{"compound": "In3Ga3PAs5", "space_group": "Pm", "system": "Sn substituting for In (next to 2 As and 2 P), 1 in 6", "method": "SCAN+rVV10", "remark": "doubtful: it includes the strain energy of another functional's geometry", "ΔE_sub [eV]": 1.24}
{"compound": "Sr2CuO2Cl", "space_group": "R-3m", "system": "neutral Cl vacancy, 24-atom cell", "method": "TASK", "calculated electronic gap between occupied and empty levels [eV]": 2.135}
{"compound": "Ti5NaSe8", "space_group": "C2/m", "system": "neutral selenium self-interstitial, relative to the pure elements, supercell of 28 atoms", "method": "r²SCAN+SOC", "remark": "doubtful: it includes the strain energy of another functional's geometry", "formation energy [eV]": 1.07}
{"compound": "Nb3Ge2", "space_group": "P4/mbm", "system": "(100) surface, 10.2 Å film", "method": "HSE06", "work function Φ [eV]": 4.25}